First-principles data

RS-DDH predicts that KCN (R3m, no. 160) (under an applied pressure of 10 GPa) has a computed energy gap of 7.8 eV.